Calculated properties

formula; space group; case; theory; remark; result
4H-SiC; -; substitutional Al impurity at the Si site neighboring a substitutional Al impurity at the Si site, h-site Si next to h-site Si, N↑ − N↓ equivalent to 1 μB with defect charge -1 and 0 μB with defect charge -2; DD-r²SCAN; "the pair isn't bound at some charges; such values missed their lab check"; "vertical emission energy if radiative (electron capture at charge -1) 2.16 eV; vertical photoionization energy (electron release from charge -2) 2.83 eV; vertical emission energy if radiative (hole capture at charge -2) 0.67 eV; vertical photoionization energy (hole release from charge -1) 1.34 eV"
reaction Ru(acac)3* → Ru(CH3C(O)CHC(CH2)O)(acac)2* + H* on Ru(0001) precovered with 13.2 Al per nm²; -; 1.59 nm² cell, acac: acetylacetonate; rev-vdW-DF2; "the surface itself rearranges; the search may have missed a lower arrangement of the layer"; zero-point correction to the forward barrier -0.18 eV
O vacancy close to the o-HfO2(100)/a-Al2O3 heterointerface; -; depth 4.6 Å in o-HfO2 (from interface 2), 3-fold Hf-coordinated site; TASK; "one site in one model; shallow levels aren't counted"; "stable charge with the Fermi level at the VBM of orthorhombic HfO2 2 e; stable charge with the Fermi level at the CBM of orthorhombic HfO2 -2 e"
a-In-Zn-O (cation ratio In:Zn = 1:1); -; "O atom (of a hydroxyl; neighbours Zn at 2.03 Å (which has 4 O), In at 2.22 Å (6 O), In at 2.41 Å (5 O); H at 0.980 Å; 0.98 Å from the defect) at interstitial H (charge +1; as a hydroxyl; nearest metals In at 2.4 Å, Zn at 2.4 Å, In at 2.7 Å, Zn at 2.7 Å and In at 2.7 Å)"; r²SCAN with a full core hole; "such values missed their lab check; a learned potential made the glass"; "shift of the onset of the O K-edge absorption (relative to the same atom without the defect) 2.04 eV; shift of the centroid of the O K-edge absorption (relative to the same atom without the defect) 0.83 eV"
zinc-blende ZnSe; F-43m; As on Se's site, charge -1, no free-carrier scattering, 1e20 defects/cm³; r²SCAN + T-matrix and Boltzmann transport; "this method missed its lab check on dopants that give free carriers; the defect's scattering is probably a little low; the change in the bonds probably reaches beyond the atoms calculated"; "mean phonon-defect scattering rate from the force-constant change alone (0.5 THz) 0.0013 ns⁻¹; mean phonon-defect scattering rate from the force-constant change alone (1 THz) 0.057 ns⁻¹; mean phonon-defect scattering rate from the force-constant change alone (1.5 THz) 1.5 ns⁻¹; mean phonon-defect scattering rate from the force-constant change alone (2 THz) 15 ns⁻¹; mean phonon-defect scattering rate from the force-constant change alone (3 THz) 15 ns⁻¹"
the reaction Rh(acac)(cod)* → Rh(cyclo[CH2CH2CHCHCH2CHCHCH])(acac)* + H* on Rh(111) precovered with 4.5 C2H5 per nm²; -; 1.57 nm² cell, acac: acetylacetonate, cod: 1,5-cyclooctadiene; optB88-vdW//rev-vdW-DF2; the same calculation in rev-vdW-DF2 missed its lab check on clean surfaces' barriers; activation barrier from the adsorbed reactant 0.97 eV
amorphous 10:1:1 indium-gallium-zinc oxide; -; "O atom (bonded to 2 In and 1 Zn; 3.99 Å from the defect) at an O vacancy holding one H (charge -1; as H on metal; the missing O was bonded to 4 In; nearest metals In at 1.7 Å, In at 1.9 Å, In at 2.6 Å, In at 2.6 Å and In at 4.0 Å)"; HSE06 on r²SCAN geometries; "such values missed their lab check; a learned potential made the glass; it may ionize in a larger cell; metals trap two of the electrons, and in HSE06 such forms are almost never as stable as charge +1"; quadrupole coupling C_Q of ¹⁷O 3.17 MHz
reaction AlH(hfac)* → AlH* + hfac* on Al/Cu-terminated θ-CuAl2(101); -; hfac: hexafluoroacetylacetonate; RPBE//rev-vdW-DF2; "this method puts whole depositions too far uphill; the surface itself rearranges"; reaction energy (each species adsorbed separately) 1.12 eV